DFT results

rev-vdW-DF2 run on Si-terminated HfSi(210) slab with HCO adsorbed (bulk axes b < c < a) (remark: this method missed its lab check) finished: reaction energy to form it from the gases CH4, H2O and H2 = 0.88 eV
r²SCAN on r²SCAN+rVV10 geometries run on ZrO2(001) (monoclinic, clean surface), C atom (in C5H7O2; bonded to O and 2 C; one of 2 alike) of reacted acetylacetone (enol) (split into C5H7O2 (on Zr) and H (on O)), coverage 0.93 per nm² (remark: the surface is metastable, as it has a lower form; other products may be lower; less sure, as electrons probably drifted into a level that the hole pulls down) finished: QTAIM charge of C in the presence of the core hole, including the hole's charge = -0.41 e, number of electrons gained by the adsorbate on core-hole formation from Bader analysis, which overestimates the charge transfer = 0.24
r²SCAN+rVV10 run on non-polar orthorhombic HfO2 (space group Pbcn) doped with 12.5 cat.% Al and charge-balanced by oxygen vacancies on 3.12% of oxygen sites, clamped to the polar phase's (001) plane at -2% biaxial strain, in its own lowest orientation, one quasi-random Hf28Al4O62 cell finished: average Bader charge of Al = 2.59 e, average Bader charge of Hf = 2.73 e, average Bader charge of O = -1.40 e
DFT (r2SCAN) run on cobalt on the aluminum sublattice at the (113)[1-10] symmetric tilt CSL boundary (Σ = 11) in the L1_2 phase of Al3Sc, substituting for Al 2.5 Å from the boundary plane, one solute atom per 1.11 nm² (remark: not checked against measurements) finished: segregation energy relative to a substitutional site in bulk Al3Sc (negative = favorable segregation) = 0.20 eV
hybrid DFT (HSE06) run on alpha-quartz GeO2 in P3121, Al on Ge's site, charge +1, spin 1, about C2 symmetry finished: net unpaired spin on all aluminum atoms combined = -0.02 electrons, net unpaired spin on all germanium atoms combined = -0.03 electrons, net unpaired spin on all oxygen atoms combined = 2.04 electrons
r²SCAN+rVV10 run on a free-standing (100) film of 8 cation layers cut from tetragonal (P42/nmc) Hf0.5Zr0.5O2, indexed on a 3.6 × 3.6 × 5.2 Å cell, Hf and Zr in alternate planes, with 1 × (3 O replaced by 2 N) on each face per 37 Å² cell (remark: not checked against measurements; it may have no barrier to the lower form; only metastable; the k-mesh can miss a band edge) finished: ionisation energy I measured to the upper of the slab's two vacuum levels = 5.67 eV, ionization energy of the surface with the lower vacuum level = 5.45 eV, electron affinity Eea of the termination with the higher vacuum energy = 2.22 eV, electron affinity (E_vac − EC), lower-E_vac surface = 2.00 eV, calculated band gap Eg (counting any surface states) = 3.45 eV
HSE06 on r²SCAN geometries run on amorphous Ga-Zn-O with Ga:Zn = 1:1, O atom (bonded to 1 Ga and 3 Zn; 3.27 Å from the defect) at an O vacancy holding one H (charge -1; as H on metal; the missing O was bonded to 2 Ga and 1 Zn; nearest metals Zn at 1.7 Å, Ga at 1.7 Å, Ga at 2.1 Å, Zn at 3.4 Å and Ga at 3.5 Å) (remark: such values missed their lab check; a learned potential made the glass; metals trap two of the electrons) finished: C_Q(¹⁷O) = -2.82 MHz
r²SCAN+rVV10 run on bare Cu(100), Al atom (in C2H6Al; bonded to 2 C, and to 4 Cu of the surface) of the adsorbed product of the step AlMe3 → AlMe2* + Me*, coverage 0.99 per nm² (remark: the product may have lower forms) finished: shortest Al–C bond = 1.96 Å, maximum Al–C bond length = 2.03 Å, distance from Al to the nearest surface Cu atom = 2.51 Å, maximum bond length r_max(Al–Cu_surf) = 2.60 Å, Δz above the uppermost heavy atom of the adsorbate-free surface = 1.9 Å
r²SCAN+rVV10+SOC run on substrate-free 1L 2H-MoSe2 with one Ge adatom (remark: such values missed their lab check) finished: (+2/+1) defect level above the top of the valence band = -0.06 eV, (+2/+1) defect level below the bottom of the conduction band = 1.53 eV, position of the +2/+1 defect transition level relative to E_vac = -5.54 eV, (+1/0) defect level above the top of the valence band = 0.54 eV, donor ionization energy (+1/0) = 0.92 eV, position of the +1/0 defect transition level relative to E_vac = -4.94 eV
rev-vdW-DF2 run on reaction Al(CH3)3I* + ZrI3* → Al(CH3)2I* + Zr(CH3)I3* on Al-terminated D023-ZrAl3(110) (remark: this method puts whole depositions too far uphill; an adsorbate has partly split) finished: ΔrE for separately adsorbed species = -0.75 eV
rev-vdW-DF2//r²SCAN+rVV10 run on clean a-HfO2, etch step NF3(g) → 2 F (each on 1 Hf) + NF (on 1 O), with the surface's Hf-O parted (NF3 breaking its N-F bond), 1.19 nm² cell (remark: not checked against measurements; one patch of a glass that a learned potential made) finished: barrier height measured from the adsorbed state = 0.00 eV, TS energy relative to separated reactants = -0.42 eV, reverse reaction barrier = 4.27 eV, overall energy barrier (largest energy rise from any state to any later state) = 0.00 eV
PBE0-D3(BJ)/SMD//B3LYP-D4 with no outer waters run on solution-phase reaction C2H2O4 + [Hf(C2O4)(OH)4]²⁻ → H2O + [Hf(C2O4)2(OH)2(H2O)]²⁻ (solvent: water), ligand, in any protonation state: oxalate (remark: not checked against measurements, and ωB97M-V/SMD's mean absolute error on binding constants is 9.3 log units) finished: base-10 logarithm of the equilibrium constant at 25 °C = 18.0
HSE06 on r²SCAN geometries run on amorphous indium gallium zinc oxide with an atomic ratio of In:Ga:Zn = 5:1:6, Ga atom (with a share of the trapped electrons; neighbours O at 1.87, 1.93 and 2.10 Å; H at 1.82 Å; nearest metal In at 2.77 Å; 1.59 Å from the defect) at an O vacancy holding one H (charge -1; as H on metal; the missing O was bonded to 2 In and 1 Ga; nearest metals Ga at 1.6 Å, In at 1.7 Å, In at 2.4 Å, Zn at 3.3 Å and Zn at 3.7 Å) (remark: such values missed their lab check; a learned potential made the glass; it may ionize in a larger cell; metals trap two of the electrons, and in HSE06 such forms are almost never as stable as charge +1) finished: ⁷¹Ga quadrupole coupling C_Q (eQV_zz/h) = -11.7 MHz, asymmetry parameter η of the electric field gradient tensor = 0.57
DFT (r2SCAN) run on amorphous indium gallium zinc oxide with an atomic ratio of In:Ga:Zn = 2:1:3, Zn atom (bonded to 4 O; 3.72 Å from the defect) (the lower in coupling of 2 such) at an O vacancy (charge +2; the missing O was bonded to 2 In and 2 Zn; nearest metals In at 2.3 Å, In at 2.6 Å, Zn at 2.7 Å, Zn at 3.0 Å and Zn at 3.1 Å) (remark: such values missed their lab check; a learned potential made the glass) finished: QCC C_Q for Zn-67 = -23.5 MHz, asymmetry parameter η of the electric field gradient tensor = 0.34
DD-PBE0 run on V_O filled by one H in amorphous In-Y-O, In:Y = 5:1, mean over sites (remark: a learned potential made the glass; not checked against measurements; leaves out levels buried in the valence band, so may be too shallow; some of its traps are shallow in r2SCAN, and may ionise in a larger cell) finished: position of the filled Kohn-Sham defect state relative to the CBM, q = -1 = -1.24 eV
DD-r²SCAN run on 4H-SiC in P63mc, Al on Si's site next to Cl on C's site, in its lowest form at each charge (remark: its two charges lie on unlike sites or axes; not checked against measurements) finished: (+2/+1) defect level above the top of the valence band = 2.24 eV, pressure coefficient of ε(+2/+1) − EV = 8 meV/GPa, pressure coefficient of EC − ε(+2/+1) = -5 meV/GPa
hybrid DFT (HSE06) run on anatase TiO2, manganese atom occupying a titanium lattice site, charge -1, spin 2, about D2d symmetry, nucleus: Mn with 6 O at 1.90 to 2.02 Å, part of the defect and with the most spin (remark: not checked against measurements) finished: e²Qq/h (⁵⁵Mn) = 49.6 MHz, ηQ = 0.00
HSE06+D3(BJ)//r²SCAN+rVV10 run on Co monomer on bare InAs(110) (remark: the same calculation in r2SCAN+rVV10 missed its lab check on metal adatoms; the adatom is metastable, as it's lower once it enters or rearranges the surface; it lies within the top layers, so is no ordinary adatom) finished: adatom binding energy relative to the free atom (negative = bound) = -1.987 eV
optB88-vdW//rev-vdW-DF2 run on reaction SiI3OH* → SiI3* + OH* on Mo/Si-terminated tetragonal MoSi2(110) (remark: the same calculation in rev-vdW-DF2 missed its lab check) finished: activation energy from the adsorbed reactant = 1.24 eV, energy of the activated complex relative to the reactant in the gas phase = -1.79 eV
PBEsol ΔSCF on r²SCAN+rVV10 geometries run on bare β-Ga2O3(010), C atom (in C2H5; bonded to 3 H and C) of reacted GaEt3 (split into C4H10Ga (on O) and C2H5 (on Ga)), coverage 0.73 per nm² (remark: its lab check passed, but had no case like this; the surface is metastable, as it has a lower form; other products may be lower) finished: C 1s binding energy (referenced to the vacuum level of the adsorbate-free surface, calibrated to one measured line) = 290.48 eV
DFT-PBEsol run on (2×1)-reconstructed Si(100) surface with each dimer atom capped by a single H, band of the B-B stretch of BH2 bonded to B (mixed with the skeletal bend at Si bonded to B and three Si; one mode per cell) at the reacting site after the step Si-H* + B2H6 → Si-B2H5* + H2, 1.2 nm² cell (remark: the product may have lower forms) finished: avg. bond length (stretching bonds) = 1.751 Å
ωB97M-V//r²SCAN+rVV10 run on clean InP(111)A-2×2, reaction P2(g) → P2* (adsorption of a growth species), 1.80 nm² cell (remark: not checked against measurements) finished: adsorption energy (negative values indicate binding) = -0.75 eV
hybrid DFT (HSE06) run on ZnO, vacancy–silver defect pair (V(Zn)–Ag(Zn)), charge 0, spin 1/2, about Cs symmetry, nucleus: Zn with 4 O at 1.96 to 1.98 Å, 4.39 Å from the atom with the most spin, mean of 2 alike (remark: the isotropic part lacks core polarization) finished: smallest-magnitude principal value of the ⁶⁷Zn hyperfine tensor = -1.09 MHz, middle ⁶⁷Zn A-tensor principal value (ordered by magnitude) = -1.53 MHz, ⁶⁷Zn principal hyperfine coupling constant (largest in magnitude) = -1.71 MHz
DFT (r2SCAN) run on NiSi in Pnma, interstitial oxygen, most stable site, O next to 1 Si and 3 Ni finished: lowest of the three local vibrational mode energies of O (host atoms fixed) = 50 meV, energy quantum of the second-highest of the three localised oxygen vibrations with the host held fixed = 53 meV, vibrational quantum hν of O in a rigid host (stiffest of three modes) = 84 meV